Calculated properties

| Crystal | Symmetry | Functional | Remark | Formation energy referenced to the Fd-3m phases of In2Ge2O7 and Ga2Ge2O7 [meV/atom] |
|---|---|---|---|---|
| In3GaGe4O14 | R-3m | rev-vdW-DF2 | doubtful: it includes the strain energy of another functional's geometry | -4.779 |